Calculated properties

MnPd3Te8 [No. 12]; r2SCAN+rVV10; 3d orbital population per Mn atom (occupied states): 5.5; occupied Mn 3d band center relative to the Fermi level: -3.41 eV; 4d orbital population per Pd atom (occupied states): 9.1; occupied Pd 4d band center relative to the Fermi level: -3.84 eV; 5s orbital population per Te atom (occupied states): 1.9; occupied Te 5s band center relative to the Fermi level: -11.65 eV
Br7Ce3Cl [No. 156]; r2SCAN+rVV10; volume per atom: 37 Å³/atom
AlNi4Y [No. 65]; r²SCAN (remark: metallic, and in good metals electrons carry most of the heat); electronic thermal conductivity from the Wiedemann–Franz law at 300 K: 56 W/m-K; K/G: 2.08; speed of sound (longitudinal): 5.96 km s⁻¹; transverse sound velocity: 3.23 km s⁻¹; Debye velocity: 3.60 km s⁻¹; Debye temperature θ_D: 447 K; amorphous limit of the lattice thermal conductivity: 1.2 W/m-K; vs observed: AlNi4Y (Haucke compound, P6/mmm): Debye temperature = 449.4 K (polycrystal, calorimetric, low-temperature calorimetry)
Al2MnNiPd2Ti2 [No. 115]; r²SCAN; bulk modulus B: 181 GPa